{"formula": "fluorinated monoclinic HfO₂(001) with 7.6 × 10¹⁴ bridging F atoms/cm²", "case": "C atom (bonded to 4 F) of intact adsorbed CF4, surface concentration Γ = 0.95 nm⁻²", "xc": "r2SCAN on r2SCAN+rVV10 geometries", "remark": "one of several forms of this termination; the surface is metastable, as it has a lower form", "atoms-in-molecules (AIM) charge on C in the ground state [e]": 2.62, "C Bader charge (core-hole state, incl. hole charge) [e]": 1.56, "Bader electrons gained by the adsorbate upon core-hole creation (overestimates the charge transfer)": 0.06}